DFT results

| Compound | Space group | Theory | Result |
|---|---|---|---|
| monoclinic PdPt$_{5}$Ag$_{2}$ | #10 | r²SCAN | mean Pt–neighbor distance (12 nearest neighbors) 2.802 Å; mean Pd–neighbor distance (12 nearest neighbors) 2.789 Å |
| orthorhombic Hf$_{2}$Pd$_{3}$Pt$_{3}$ | #69 | r²SCAN | mean Pt–neighbor distance (12 nearest neighbors) 2.824 Å |
| monoclinic Al$_{8}$CoPtNi$_{2}$ | #12 | r²SCAN | mean Pt–neighbor distance (12 nearest neighbors) 2.647 Å; mean Co–neighbor distance (12 nearest neighbors) 2.587 Å |
| MoCoPt2 | Cmcm | r²SCAN | mean Pt–neighbor distance (12 nearest neighbors) 2.729 Å |